First-principles data

With DFT (PBEsol), we obtain for Pu₂BiSb [P4/mmm, No. 123] a density of states N(E) averaged over approximately E_F ± 0.4 eV of 3.710 states/eV per atom, a spin polarization near the Fermi level of 93.47 %, a highest Γ-point phonon frequency of the simulation cell of 131.6 cm⁻¹, a maximum atom-resolved spin moment of 4.896 Bohr magnetons and a formation energy referenced to the Fm3̄m phases of PuBi and PuSb of 6.479 meV/atom. Calculations on a neutral Ta-site vacancy in Mg₅Ta₃N₈ [R3̄m, No. 166] (32-atom cell) with DFT (r2SCAN) yield a density of states N(E) averaged over approximately E_F ± 0.4 eV of 0.285 states/eV per atom. Calculations on Ag replacing Au in L12-ordered Au₃Cu (1 in 24) with HSEsol yield a density of states N(E) averaged over approximately E_F ± 0.4 eV of 0.235 states/eV per atom. With DFT (PBEsol), we obtain for the (110) surface plane of Ti₄CrPd₃ [P4/mmm, No. 123] (4.1 Å film) a net spin moment of 0.1 Bohr magnetons per atom.